Q: What does PET-OMAD-S (machine-learned potential) give for AlPd5 (P4/mmm)?
A: The cell volume per atom is 14.3 Å3/atom.

Task: estimate the MACE-MPA-0 (machine-learned potential) result for AgSbAs2 (I-42d).
Answer: formation enthalpy 0.11 eV per atom

Q: What does DFT (PBEsol) give for SrCd3Ga (I4mm)?
A: The DOS near EF (about ±0.2 eV) is 0.448 states/eV per atom.

Task: estimate the r²SCAN+D4 result for Na4H2O2BrCl (Pm).
Answer: electron effective mass 0.40 m_0